Calculated properties

SiHN(CH3)2 adsorbed on Si-terminated MnP-type RhSi(011) (axes b < a < c) was studied in rev-vdW-DF2, where its nearest-neighbour N_ads–Si_surf distance equals 1.96 Å, its nearest-neighbour Si_ads–Rh_surf distance equals 2.33 Å, its minimum Si-Si bond length between adsorbate and surface equals 2.83 Å, its adsorbate C–N bond length equals 1.49 Å, its adsorbate N–Si bond length equals 1.93 Å and its adsorbate Si–H bond length equals 1.50 Å.
Within vdW-DF2, N2H4 on unpassivated NiSi(010) in Pnma notation (short axis = b) (associative (non-dissociative) adsorption at 0.89 nm⁻²) (remark: the thin slab distorts; the surface is metastable, as it has a lower form; at best metastable, as a reacted form is lower in r2SCAN+rVV10) is found to have a shortest interfacial N-Si bond, adsorbate N to substrate Si of 2.04 Å.
Within rev-vdW-DF2, NH3* on Si-terminated PtSi(011) (setting with b < a < c) is found to have a nearest-neighbour N_ads–Si_surf distance of 1.95 Å and an adsorbate N–H bond length of 1.03 Å.
SiI2N(CH3)2 adsorbed on Si-terminated t-MoSi2(112) was studied in rev-vdW-DF2, where its nearest-neighbour N_ads–Si_surf distance equals 1.96 Å, its nearest-neighbour Si_ads–Mo_surf distance equals 2.48 Å, its minimum Si-Si bond length between adsorbate and surface equals 2.63 Å, its nearest-neighbour I_ads–Si_surf distance equals 3.00 Å, its longest carbon-nitrogen bond length in the adsorbate equals 1.49 Å and its adsorbate N–Si bond length equals 1.94 Å.
Within rev-vdW-DF2, SiN(C(CH3)(NCH3))(CH3) adsorbed on Si-terminated IrSi(011) (axes b < a < c) is found to have a nearest-neighbour N_ads–Si_surf distance of 1.85 Å, a nearest-neighbour Si_ads–Ir_surf distance of 2.43 Å, a minimum Si-Si bond length between adsorbate and surface of 2.44 Å, a longest carbon-nitrogen bond length in the adsorbate of 1.47 Å, a C–C bond distance in the adsorbate of 1.50 Å and an adsorbate N–Si bond length of 1.81 Å.
Within rev-vdW-DF2, adsorbed CH3C(CH2)NCCH3 on Si-terminated CoSi2(111) is found to have a nearest-neighbour N_ads–Si_surf distance of 1.83 Å, a nearest-neighbour C_ads–Co_surf distance of 1.93 Å, a d_max(C-C) within the adsorbate of 1.50 Å and a longest carbon-nitrogen bond length in the adsorbate of 1.44 Å.
atomic N adsorbed on bare C54-TiSi2(001) (at an adsorbate coverage of 0.64 per square nanometre) was studied in RPBE (remark: may include a relaxation of the slab itself; the thin slab distorts; the surface is metastable, as it has a lower form), where its shortest interfacial N-Si bond, adsorbate N to substrate Si equals 1.77 Å.